Computed values

| Crystal | Symmetry | Case | Theory | Remark | Result |
|---|---|---|---|---|---|
| monolayer GeSe in the SnS structure | - | optimized from a polar starting geometry | PBEsol | not checked against measurements | lattice constant along the armchair axis 4.071 Å; lattice constant along the zigzag axis 3.943 Å; thickness between its outer atomic planes 2.64 Å; polar displacement of the metals along the armchair axis 0.245 Å; in-plane 2D polarization 285 pC/m; effective charge of a metal atom over its polar displacement 5.8 e |
| gaseous GaH2(NH3) | - | name: amminedihydridogallium | ωB97M-V//ωB97X-D3(BJ) | not checked against measurements | vertical ionization energy 6.55 eV; adiabatic ionization energy 5.55 eV; adiabatic electron affinity (the anion is in loosely held pieces) 0.78 eV; anion vertical detachment energy (the anion is in loosely held pieces) 1.78 eV |
| wurtzite AlN with Gd on 8.33% of the cation sites | - | (0001) film at +2% biaxial strain, one quasi-random Al44Gd4N48 cell | r²SCAN+rVV10 | - | mean Born effective charge of Al (perpendicular to c) 2.57 e; mean Born effective charge of Al (along c) 2.74 e; mean Born effective charge of Gd (perpendicular to c) 3.15 e; mean Born effective charge of Gd (along c) 3.43 e; mean Born effective charge of N (perpendicular to c) -2.62 e; mean Born effective charge of N (along c) -2.79 e |
| wz-Al0.75Sc0.25N with a cation-site Y concentration of 2.08% | - | 0 GPa, one Al35Sc12YN48 quasirandom supercell, spatially uniform +P to −P switching through P6_3/mmc | LDA | the same calculation in r2SCAN+rVV10 missed its lab check; real films switch at far lower fields | intrinsic coercive field from the path's steepest slope (forward) 13.2 MV/cm; intrinsic coercive field from the path's steepest slope (backward) 12.5 MV/cm |
| CH2CHO* + O* → CH2CO* + OH* on Mo(110) | - | - | rev-vdW-DF2 | this method missed its lab check | activation barrier from the separately adsorbed reactants 1.61 eV |
| hydrogen abstraction from H2O* by hfac* yielding OH* and Hhfac* on the (0001) face of ruthenium | - | Hhfac: hexafluoroacetylacetone (enol), hfac: hexafluoroacetylacetonate | harmonic transition-state theory on rev-vdW-DF2 | this method missed its lab check on barriers | log10 of the backward rate constant in s⁻¹ (300 °C, per site at unit coverages) 12.0 |
| α-cristobalite SiO2(101) slab bearing 4.9 single silanols (≡Si-OH) per square nanometer of surface | - | band of the bend of OH bonded to Si (mixed with the motion of the slab's own bonds; Si-O stretch of OH bonded to Si; the higher in wavenumber of 2 such; 3 modes per cell) at the reacting site before the step O-H* + HfCl4 → O-HfCl3* + HCl, slab model with a cell area of 1.6 nm² | r²SCAN+rVV10 | - | share of the named motion in the band 58 % |
| NH2/NH-terminated β-Si3N4(0001) (6.0 NH2 nm⁻², 6.0 NH nm⁻²) | - | band of the wag of NH2 bonded to Hf and Si (the 3rd highest in wavenumber of 3 such; one mode per cell) at the reacting site before the step N-HfCl3* + NH3 → N-HfCl2(NH2)* + HCl (earlier: HfCl4 binds at N-H and loses Cl as HCl), slab model with a cell area of 1.5 nm² | rev-vdW-DF2 | not checked against measurements; less sure, as it couples to atoms that were held | infrared intensity (per cell, field normal to the surface) 12 km/mol |
| gas-phase dissociative ionization e⁻ + Nb(OEt)5 → Nb(OEt)4⁺ + OEt + 2 e⁻ | - | - | B2GP-PLYP-D3(BJ)//ωB97X-D3(BJ) | not checked against measurements; a structure keeps a stray imaginary mode | thermochemical threshold energy at 0 K 8.59 eV |
| a-Al2O3 with an OH site density of 7.2 sites/nm² | - | reaction Hf(OtBu)4 → Hf(OtBu)3* + OtBu* (Hf(OtBu)4 = tetrakis(tert-butoxo)hafnium), 2.22 nm² supercell, gas pressure 10 Pa | transition-state theory on optB88-vdW//r²SCAN+rVV10 | r2SCAN+rVV10 missed its lab check on sticking probabilities; includes a surface proton's move; one patch of a glass that a learned potential made; the saddle may be that of another motion; the slab has a lower form; with estimated vibrations | log10 of the rate constant of the reaction from the adsorbed state in s⁻¹ (250 °C) 5.4 |
| BC(a) → B(a) + C(a) step on the NbSi2(10-12) slab terminated by Si | - | - | harmonic transition-state theory on RPBE//rev-vdW-DF2 | the saddle has no imaginary mode on a rigid slab; the surface itself rearranges; the barrier may be too low, as DFT didn't follow the whole path | log10 of the forward rate constant in s⁻¹ (200 °C) -1.4; log10 of the forward rate constant in s⁻¹ (300 °C) 1.1; log10 of the forward rate constant in s⁻¹ (400 °C) 2.9; log10 of the backward rate constant in s⁻¹ (300 °C, per site at unit coverages) 5.1 |
| Na atom adsorbed on free-standing graphene containing a divacancy with 4 O-for-C substitutions around its edge | - | adsorbed state, 70-atom supercell of the sheet | r²SCAN+rVV10 | - | work function (on the atom's side) 3.08 eV |
| the product complex of the gas-phase abstraction TiCpCl3 + H → TiCpCl2 + HCl | - | doublet | r²SCAN-D4//ωB97X-D3(BJ) | not checked against measurements | enthalpy at 298 K relative to the separated reactants -82.4 kJ/mol |
| clean amorphous InGaZnO4 | - | Cl atom (bonded to Zn, and to In of the surface) of intact adsorbed ZnCl2, adsorbed at a surface density of 0.86 × 10¹⁴ per cm² | r²SCAN ΔSCF on r²SCAN+rVV10 geometries | not checked against measurements; one small patch, and a learned potential made the glass | core-level Cl 2p3/2 binding-energy shift (relative to Cl bonded to Zn in gaseous ZnCl2) -1.50 eV; initial-state part of the Cl 2p3/2 shift (relative to Cl bonded to Zn in gaseous ZnCl2) 0.19 eV; final-state (screening) part of the Cl 2p3/2 shift (relative to Cl bonded to Zn in gaseous ZnCl2) -1.69 eV |
| polar AbA BcB configuration of parallel bilayer MoS2 | - | biaxial strain ε = +1%, site order: bottom to top, uppercase = anion | r²SCAN+rVV10 | not checked against measurements | electron transfer from the lower layer to the upper 1.81 ×10¹² cm⁻² |
| fluorite cerium dioxide | - | As(i) center, μ_i = μ_i(pure element) for every species | rev-vdW-DF2 with HSE06 band edges | a lower state may be missing; not checked against measurements | formation energy with Fermi level in mid gap 2.57 eV; most stable charge with Fermi level in mid gap 3 e |
| gaseous Zn(NCO)2⁻ | - | doublet, anion of: bis(isocyanato)zinc | ωB97X-D3(BJ) | - | Hirshfeld charge on the Zn atom 0.20 e; Hirshfeld charge on each isocyanato ligand -0.60 e; Hirshfeld spin population on the Zn atom 0.81; Hirshfeld spin population on each isocyanato ligand 0.09 |
| Lu-site vacancy at the Al/Lu-terminated (100) facet of Al3Lu (L1_2) | - | unreconstructed surface, lowest-energy termination | RPBE | not checked against measurements | effective formation energy (against the bulk, stoichiometric crystal at 300 °C) 0.51 eV |
| SrRuO3/t-BaTiO3 (P4mm)/SrRuO3 (001) junction with SrO-terminated electrodes at zero bias (short circuit) | - | 13 cation planes thick, ending in TiO2, cubic perovskite SrRuO3 strained to fit the film, abrupt single-domain model, at the interface that the polarization points away from | r²SCAN+rVV10 | not checked against measurements | areal density of contacts from the film's Ti to the electrode's O 6.4 per nm²; shortest length of contacts from the film's Ti to the electrode's O 1.96 Å; mean length of contacts from the film's Ti to the electrode's O 1.96 Å; areal density of contacts from the film's O to the electrode's Sr 25.4 per nm²; shortest length of contacts from the film's O to the electrode's Sr 2.70 Å; mean length of contacts from the film's O to the electrode's Sr 2.70 Å |
| HfO2 in the monoclinic P21/c phase with cation-site fractions of 12.5% La and 6.25% Ge and a compensating O-site vacancy fraction of 3.12% | - | relaxed lattice parameters and positions (zero stress), one Hf26La4Ge2O62 SQS, no configurational averaging | HSE06 on r²SCAN+rVV10 geometries | not checked against measurements; the polar phase is strongly distorted; the monoclinic phase is strongly distorted | energy relative to the polar Pca21 phase -8.2 meV per formula unit |
| tetragonal Ru2Al3 | #139 | Ru on Al's site paired with one Al vacancy | r²SCAN | this method missed its lab check on diffusion in compounds; its lowest form is Ru vacancy plus 2 × Ru on Al's site; uses lower magnetic states in which it wasn't relaxed | migration barrier (in the basal plane) 1.20 eV; activation energy of diffusion, formation plus migration (in the basal plane, stoichiometric crystal at 300 °C) 4.94 eV; migration barrier counted from the lowest metastable state on its path (in the basal plane) 0.96 eV; saddle-point energy relative to the unreconstructed defect (in the basal plane) 0.96 eV |
| bare TiSi2(001) in the C54 phase | - | reaction Ru(tmm)(CO)3 → Ru(tmm)(CO)2* + CO* (with further changes of bonds; Ru(tmm)(CO)3 = tricarbonyl(trimethylenemethane)ruthenium), 1.57 nm² periodic slab model | RPBE//r²SCAN+rVV10 | r2SCAN+rVV10 missed its lab check on barriers; a higher saddle may lie on the way; other bonds change too; the slab has a lower form | activation barrier (from the adsorbed state) 0.40 eV; transition-state energy (relative to the separated reactants) -0.16 eV |
| cubic Cu (copper) | #225 | sheared along [110] on (001), cell otherwise free to relax | r²SCAN | - | distance between the Cu-Cu neighbours that the load stretches most (at 0% shear strain) 2.527 Å; distance between the Cu-Cu neighbours that the load stretches most (at 1.4% shear strain) 2.540 Å; distance between the Cu-Cu neighbours that the load stretches most (at 3.5% shear strain) 2.562 Å; distance between the Cu-Cu neighbours that the load stretches most (at 7% shear strain) 2.603 Å; distance between the Cu-Cu neighbours that the load stretches most (at 10.5% shear strain) 2.648 Å; distance between the Cu-Cu neighbours that the load stretches most (at 14% shear strain) 2.696 Å |
| the reaction Ti(N(CH3)2)3Cp(NH)* + H* → Ti(N(CH3)2)2Cp(NH)* + HN(CH3)2* on N/Ti-terminated TiN(100) | - | - | harmonic transition-state theory on r²SCAN+rVV10//rev-vdW-DF2 | the same calculation in rev-vdW-DF2 missed its lab check on barriers; a lower path, on which other bonds change too, may exist | log10 of the forward rate constant in s⁻¹ (200 °C, per site at unit coverages) 4.1; log10 of the forward rate constant in s⁻¹ (300 °C, per site at unit coverages) 5.6; log10 of the forward rate constant in s⁻¹ (400 °C, per site at unit coverages) 6.6; log10 of the backward rate constant in s⁻¹ (300 °C, per site at unit coverages) -10.7 |
| the (120) twin boundary in MnP-type NiSi | - | - | PBEsol + Landauer transport | the same calculation in r2SCAN missed its lab check on pure metals' clean boundaries | specific resistance 1.73 fΩ m²; mean electron reflection probability 51.0 %; Landauer conductance per area 0.2952 ×10¹⁵ S/m² |
| rhombohedral Al5Mo | #167 | (10-11) single crystal, transport along [-12-10], fully diffuse surface scattering (p = 0) | r²SCAN + a Boltzmann size-effect model | not checked against measurements; its bulk resistivity comes from a calculation that missed its lab check | square-wire resistivity at 295 K (5 nm wide) 69.2 μΩ cm; square-wire resistivity at 295 K (10 nm wide) 44.8 μΩ cm; square-wire resistivity at 295 K (20 nm wide) 32.3 μΩ cm |
| the aqueous cleavage of the Si-N bond of Si(OH)3-NHSiH3 (a cluster model of silicon nitride) by acid hydrolysis with H3O⁺ | - | 3 further explicit waters, etchant at 1 mol/L, associative path | LC-ωPBE-D3(BJ)/SMD//B3LYP-D4 | this method missed its lab check; in ωB97M-V/SMD it lies below a neighboring minimum, so is no barrier from that side | Gibbs energy of the second transition state relative to the separated reactants (H transfer, 25 °C) 26.1 kJ/mol |
| Si (silicon) | - | interstitial B diffusion, path: the lowest for long-range travel, charge -1 | r²SCAN | this method missed its lab check | migration volume (positive if pressure raises the barrier) 5.5 Å³; slope of the migration barrier with tensile biaxial strain in the (001) plane (minimum over orientations) -192 meV/%; slope of the migration barrier with tensile biaxial strain in the (001) plane (maximum over orientations) 79 meV/%; slope of the migration barrier with tensile strain under uniaxial stress along [110] (minimum over orientations) -99 meV/%; slope of the migration barrier with tensile strain under uniaxial stress along [110] (maximum over orientations) 61 meV/% |
| antipolar orthorhombic (Pbca) ZrO2 with Gd on 12.5% of the cation sites and Ta on 12.5% of the cation sites | - | stress-free, one quasi-random Zr24Gd4Ta4O64 cell | r²SCAN | not checked against measurements | energy relative to the polar Pca21 phase -5.9 meV per formula unit |
| monoclinic hafnia | #14 | (N(O)–Ti(Hf)) defect complex, charge +2, at a 3-fold site of O, C1 symmetry, local vibrational mode: the only one, mainly a stretch of O-N | r²SCAN | its lab check passed, but had no case like this | harmonic wavenumber 991 cm-1; harmonic wavenumber (¹⁵N in place of ¹⁴N at the defect's N) 973 cm-1; harmonic wavenumber (¹⁸O in place of ¹⁶O at an O 1.38 Å from the defect's N) 966 cm-1 |
| S impurity at the Σ9 (114)[1-10] symmetric tilt grain boundary in face-centered cubic Rh | - | area per solute atom of 1.23 nm² | r²SCAN | only its sign was checked against measurements; the host has moments that may be an artifact; the fracture surfaces are metastable | Rice-Wang change in the work of separation per solute atom (negative if embrittling) (solute at its most stable site on either fracture surface) -3.06 eV; change in the work of separation per area (solute at its most stable site on either fracture surface) -0.40 J/m² |
| In-Ga-Zn oxide (amorphous, 4:1:1 metal atomic ratio) | - | O atom (bonded to 3 In and 1 Zn at 2.11 to 2.19 Å), defect-free, melt-quenched sample 3 | r²SCAN | such values missed their lab check; a learned potential made the glass | quadrupole coupling C_Q of ¹⁷O 1.05 MHz; field-gradient asymmetry η 0.72 |